{"compound": "clean W(110)", "system": "surface W atom (bonded to 10 W, and to 2 C of the adsorbate; 0.2 Å above the adsorbate-free surface's top heavy atom; one of 2 alike) beside intact adsorbed Mo(CO)6, adsorbate coverage of 0.88 per nm²", "method": "r²SCAN ΔSCF on r²SCAN+rVV10 geometries", "remark": "its lab check passed, but had no case like this; at best metastable, as a reacted form is lower", "EB(W 4f7/2) (EF = 0, calibrated to one experimental line) [eV]": 31.53, "W 4f7/2 chemical shift referenced to the substrate's own W 4f7/2 line [eV]": 0.14, "W 4f7/2 BE shift from the substrate line (initial-state part only) [eV]": 0.32, "final-state (screening) contribution to the W 4f7/2 binding energy shift from the substrate line [eV]": -0.18}